Calculated properties

Cd4SSe2Te (P4/mmm), at 3 GPa by r²SCAN → lattice constant a 4.020 Å, lattice constant c 11.30 Å, density 6.980 g/cm³, mean distance to the nearest neighbour 2.722 Å, shortest distance from Te to its first shell of neighbours 2.843 Å, longest distance from Te to its first shell of neighbours 3.019 Å